First-principles data

| Crystal | Space group | Functional | Remark | Magnetic moment [μB per atom] |
|---|---|---|---|---|
| CsKPdC2 | P3m1 | r2SCAN | - | 0.0 |
| tetragonal BaAc2BeO5 | I4/mcm | PBEsol | - | 0.0 |
| MgZn2-type ThTc2 | - | PBEsol | - | 0.0 |
| trigonal K2RhC6Sb2 | P-3m1 | r²SCAN+rVV10 | - | 0.0 |
| cubic FeP3 | Im-3 | r2SCAN | - | 0.2 |
| FeSi-type PdGa | - | r2SCAN | - | 0.0 |
| hexagonal Li2RhPt | P-6m2 | r²SCAN+rVV10 | - | 0.1 |
| Lu2OsCF2 | Immm | r²SCAN+rVV10 | - | 0.0 |
| monoclinic InSe | C2/m | r²SCAN+rVV10 | - | 0.0 |
| cubic Na2PbBi | Fm-3m | r²SCAN+rVV10 | - | 0.0 |
| rhombohedral K2Mg(SeO3)2 | R-3m | r2SCAN | - | 0.0 |
| monoclinic ZrNI | Cc | r²SCAN+rVV10 | - | 0.0 |
| orthorhombic SnAs2S | Pmn21 | r²SCAN+rVV10 | - | 0.0 |
| cubic Tl8Se7 | Fm-3m | r2SCAN | - | 0.0 |
| cubic antiperovskite Li3HS | - | r²SCAN+rVV10 | - | 0.0 |
| Ba2Ir2I | R-3m | PBE | - | 0.1 |
| tetragonal Cs2CrVBr6 | I4/mmm | r²SCAN+U+rVV10 | - | 0.0 |
| cubic SrAg2Tl | Fm-3m | r2SCAN | - | 0.0 |
| tetragonal LiCrHf2N4 | I-4m2 | r2SCAN | - | 0.0 |
| Lu3Al | Pm-3m | r2SCAN | - | 0.0 |
| trigonal TiTa3S8 | P-3m1 | r2SCAN | - | 0.0 |
| monoclinic Sn2P2Se6 | Pc | r²SCAN+rVV10 | - | 0.0 |
| cubic ordered LiI0.25Cl0.75 | Pm-3m | r²SCAN+rVV10 | - | 0.0 |
| orthorhombic CsRuIrAs2 | Cccm | r2SCAN | - | 0.0 |
| rhombohedral SrY3Pt2As4 | R3m | PBEsol | - | 0.0 |
| orthorhombic Ca2PN3 | Cmc21 | r2SCAN | - | 0.0 |
| orthorhombic RbBaP | Pnma | r²SCAN+rVV10 | - | 0.0 |
| orthorhombic CsBiHgSe3 | Cmcm | r²SCAN+rVV10 | - | 0.0 |
| cubic Cs3SbSe4 | I-43m | r²SCAN+rVV10 | - | 0.0 |
| tetragonal SrTeS2 | P-421m | r²SCAN+rVV10 | - | 0.0 |
| Th3P4-type La3Te4 | - | r2SCAN | - | 0.0 |
| cubic Tc3Sb7 | Im-3m | r2SCAN | the magnetic order is undecided | 0.1 |